cubic Y2SbTe [Fd-3m] was studied in r2SCAN, where its mass per unit volume equals 5.965 g/cm3, its mean nearest-neighbour (NN) spacing equals 3.073 Å and its a-axis length equals 12.39 Å.